First-principles data

c-Si, H-C pair (Hᵢ–C(Si)), charge 0, spin 1/2, about C3v symmetry, nucleus: Si with 1 H at 2.14 Å and 3 Si at 2.31 Å, with the most spin / hybrid DFT (HSE06) / spin-up minus spin-down electron count in the atom's Voronoi cell 0.444 electrons / atomic s spin population ρs (PAW sphere) 0.017 electrons / site-projected net spin of p character (PAW sphere) 0.195 electrons / Nd↑ − Nd↓ in the atom's PAW sphere -0.001 electrons
3C-SiC, C vacancy defect (v(C)), 3C polytype, charge +1, spin 1/2, about Cs symmetry, nucleus: Si with 4 C at 1.88 to 1.89 Å, 5.44 Å from the atom with the most spin, mean of 4 alike / r²SCAN on HSE06 geometries / spin-up minus spin-down electron count in the atom's Voronoi cell 0.008 electrons
α-quartz SiO₂, C-As pair (C(O)–As(Si)), charge 0, spin 1/2, about C1 symmetry, nucleus: Si with 3 O at 1.60 to 1.63 Å and 1 C at 1.85 Å, 1.85 Å from the atom with the most spin / hybrid DFT (HSE06) / spin-up minus spin-down electron count in the atom's Voronoi cell 0.025 electrons / atomic s spin population ρs (PAW sphere) -0.005 electrons / site-projected net spin of p character (PAW sphere) -0.004 electrons / Nd↑ − Nd↓ in the atom's PAW sphere 0.010 electrons
m-HfO₂, H-F pair (Hᵢ–F(O)), charge -1, spin 1/2, on the O site with 3 Hf at a mean 2.08 Å, about C1 symmetry, nucleus: Hf with 7 O at 2.05 to 2.26 Å, 3.41 Å from the atom with the most spin / PBEsol on HSE06 geometries (remark: this charge is never the stable one) / spin-up minus spin-down electron count in the atom's Voronoi cell 0.021 electrons
beta-Si3N4 (P63/m), C on N's site next to C on Si's site, charge 0, spin 1/2, on the N site with 3 Si at a mean 1.73 Å, about Cs symmetry, nucleus: N with 1 C at 1.53 Å and 2 Si at 1.77 Å, 2.51 Å from the atom with the most spin, mean of 2 alike / r²SCAN on HSE06 geometries / spin-up minus spin-down electron count in the atom's Voronoi cell 0.030 electrons